## InGaZnO4 in a low-density amorphous state at 4.75 g/cm³, Ga atom (bonded to 4 O at 1.79 to 1.87 Å), melt-quench model no. 4, without defects
LAK on r²SCAN geometries results
remark: such values missed their lab check; a learned potential made the glass; the sign means little, as η is near 1
quadrupole coupling C_Q of ⁷¹Ga: -16.9 MHz

## Ga2O3 in the amorphous phase, Ga atom (bonded to 5 O at 1.88 to 1.99 Å), melt-quench model no. 2, without defects
r2SCAN results
remark: such values missed their lab check; a learned potential made the glass
quadrupole coupling C_Q of ⁷¹Ga: 6.7 MHz
field-gradient asymmetry η: 0.72